Simulation summary

Si4O5N2 on Si(001), Si dangling bond (backed by three Si, a centre of the Pb family) near the interface, 0.9 Å into the Si from interface 1, total charge 0, reaction: Si-H + H′2 → Si-H′ + HH′ by DFT (r2SCAN) (remark: one path at one site in one model; the same calculation in HSE06 missed its lab check) -> E$_a$ (forward) 2.04 eV, reverse barrier 1.94 eV, reaction energy ΔE$_r$ (E$_{FS}$ − E$_{IS}$) 0.11 eV
a Si dangling bond (backed by three O) near the interface of SiO2 on Si(001) (model 2), 2.6 Å into the amorphous SiO2 from interface 1, total charge 0, reaction: Si-H + HCl → Si-Cl + H2 by HISS (remark: one path at one site in one model; not checked against measurements) -> E$_a$ (forward) 2.06 eV, reverse barrier 2.50 eV, reaction energy ΔE$_r$ (E$_{FS}$ − E$_{IS}$) -0.44 eV
a Ga dangling bond (backed by three N) near the interface of Al2O3 on Al0.25Ga0.75N(0001), 0.9 Å into the Al0.25Ga0.75N from interface 1, the Ga face, (0001), of Al0.25Ga0.75N against Al2O3, total charge 0, reaction: Ga• + H2 → Ga-H + H by DFT (r2SCAN) (remark: one path at one site in one model; not checked against measurements) -> E$_a$ (forward) 0.63 eV, reverse barrier 0.07 eV, reaction energy ΔE$_r$ (E$_{FS}$ − E$_{IS}$) 0.56 eV
an S vacancy near the interface of amorphous HfO2 on monolayer WS2, 1.5 Å into the monolayer WS2 from interface 1, total charge +1, reaction: H in the S vacancy → the vacancy + H on a nearby anion by HSE06+D3(BJ) (remark: one path at one site in one model; not checked against measurements) -> E$_a$ (forward) 1.72 eV, reverse barrier 2.93 eV, reaction energy ΔE$_r$ (E$_{FS}$ − E$_{IS}$) -1.20 eV
a regular Ga-O bond near the interface of amorphous HfO2 on amorphous InGa3Zn2O8, 1.6 Å into the amorphous InGa3Zn2O8 from interface 2, total charge 0, reaction: among the atoms of Ga-O + H2, a step that breaks Ga-O, In-O, In-O, Hf-O, Hf-H and H-H and forms In-H, O-Hf and O-H by r2SCAN+rVV10 (remark: one path at one site in one model; a more direct path may be much lower; the reactants have a lower arrangement; not checked against measurements) -> E$_a$ (forward) 1.20 eV
Si dangling bond (Si₂O back-bonds) near the interface of SiO$_2$ with Si$_{0.75}$Ge$_{0.25}$(001) strained to the Si lattice, 0.7 Å into the Si0.75Ge0.25 from interface 2, total charge 0, reaction: Si• + HF → Si-F + H by hybrid DFT (HSE06) (remark: one path at one site in one model; the released atom ends up bonded, not free; not checked against measurements) -> E$_a$ (forward) 0.88 eV, reverse barrier 1.60 eV, reaction energy ΔE$_r$ (E$_{FS}$ − E$_{IS}$) -0.72 eV
threefold-coordinated Si atom with one dangling bond and three N neighbours, near the interface between Si$_3$N$_4$ and the polar faces of GaN, 1.0 Å into the amorphous Si3N4 from interface 2, the N face, (000-1), of GaN against Si3N4, total charge 0, reaction: Si-H + HF → Si-F + H2 by hybrid DFT (HSE06) (remark: one path at one site in one model; not checked against measurements) -> E$_a$ (forward) 2.04 eV, reverse barrier 1.80 eV, reaction energy ΔE$_r$ (E$_{FS}$ − E$_{IS}$) 0.24 eV
O monovacancy near the interface of ZnO(11$\bar{2}$0) capped with amorphous Al$_2$O$_3$, 0.5 Å into the ZnO from interface 1, total charge 0, reaction: the O vacancy + H2 → 2 H on its cations by HISS (remark: one path at one site in one model; the H2 is bound to the site; not checked against measurements) -> E$_a$ (forward) 0.78 eV, reverse barrier 1.59 eV, reaction energy ΔE$_r$ (E$_{FS}$ − E$_{IS}$) -0.81 eV
near-interface O vacancy in HfO$_2$/SiO$_2$/strained Si$_{0.75}$Ge$_{0.25}$(001) (in-plane lattice constant of Si), 1.2 Å into the amorphous SiO2 from interface 1, the upper (001) face of Si0.75Ge0.25 against SiO2, total charge 0, reaction: Si-Si + H2 → Si-H + H-Si by DFT (r2SCAN) (remark: one path at one site in one model; not checked against measurements) -> E$_a$ (forward) 2.07 eV, reverse barrier 3.17 eV, reaction energy ΔE$_r$ (E$_{FS}$ − E$_{IS}$) -1.09 eV
O vacancy near the a-Al$_2$O$_3$/c-In$_2$O$_3$(001) (bixbyite) interface, 4.7 Å into the bixbyite In2O3 from interface 1, total charge +1, reaction: H in the O vacancy → the vacancy + H on a nearby anion by HISS (remark: one path at one site in one model; not checked against measurements) -> E$_a$ (forward) 1.88 eV, reverse barrier 0.92 eV, reaction energy ΔE$_r$ (E$_{FS}$ − E$_{IS}$) 0.97 eV
regular O atom near the a-Al$_2$O$_3$/a-InGa$_3$Zn$_2$O$_8$ interface, 1.1 Å into the amorphous InGa3Zn2O8 from interface 1, total charge +1, reaction: O-H → H on another O, sought towards the channel's middle by hybrid DFT (HSE06) (remark: one path at one site in one model; not checked against measurements) -> E$_a$ (forward) 0.05 eV, reverse barrier 0.05 eV, reaction energy ΔE$_r$ (E$_{FS}$ − E$_{IS}$) 0.00 eV
•Si≡C3 defect near the Al$_2$O$_3$/4H-SiC(0001) interface, 0.9 Å into the 4H-SiC from interface 1, the Si face, (0001), of 4H-SiC against Al2O3, total charge +1, reaction: Si-H + H on an anion → bare Si + H2 by HISS (remark: one path at one site in one model; the H2 is bound to the site; a doubtful saddle; no saddle lies above both ends; the same calculation in HSE06 missed its lab check) -> E$_a$ (forward) 1.30 eV
dangling bond on a Ga atom back-bonded to two As and one O, near the interface between Al$_2$O$_3$ and GaAs(001) terminated by Ga, 0.8 Å into the GaAs from interface 1, the upper cation-terminated (001) face of GaAs against Al2O3, total charge 0, reaction: Ga• + H2 → Ga-H + H by hybrid DFT (HSE06) (remark: one path at one site in one model; the released atom ends up bonded, not free; not checked against measurements) -> E$_a$ (forward) 0.72 eV, reverse barrier 0.85 eV, reaction energy ΔE$_r$ (E$_{FS}$ − E$_{IS}$) -0.13 eV
a regular O atom near the interface of amorphous HfO2 on amorphous InGaZnO4, 0.8 Å into the amorphous HfO2 from interface 1, total charge +1, reaction: O-H → H on another O, sought towards the channel's middle by hybrid DFT (HSE06) (remark: one path at one site in one model; may include a change elsewhere in the stack; not checked against measurements) -> E$_a$ (forward) 0.25 eV
O vacancy near the amorphous HfO$_2$/amorphous SiO$_2$ interface, 2.0 Å into the amorphous HfO2 from interface 1, total charge +2, reaction: H in the O vacancy + H on a nearby anion → the vacancy + H2 by hybrid DFT (HSE06) (remark: one path at one site in one model; may include a change elsewhere in the stack; not checked against measurements) -> E$_a$ (forward) 1.02 eV, reverse barrier 0.13 eV, reaction energy ΔE$_r$ (E$_{FS}$ − E$_{IS}$) 0.88 eV
a Ge dangling bond (backed by three Ge) near the interface of Al2O3 on Ge(001), 0.6 Å into the Ge from interface 2, the lower (001) face of Ge against Al2O3, total charge 0, reaction: Ge• + H2 → Ge-H + H by hybrid DFT (HSE06) (remark: one path at one site in one model; the released atom ends up bonded, not free; an end point may not be fully relaxed; not checked against measurements) -> E$_a$ (forward) 1.42 eV